At the LDA level, intermetallic YHfZr6Cu4 [#107] (remark: doubtful: it includes the strain energy of another functional's geometry) shows a formation energy from the elements of -0.09 eV per atom.
Experimentally, unstrained ZnGeN2 (orthorhombic, Pna21) has a band gap of 3.3 eV. At the PBEsol+D3(BJ) level, beta-NaFeO2-type zinc germanium nitride (-1% uniaxial deformation along [001]) shows a calculated direct band gap of 2.039 eV.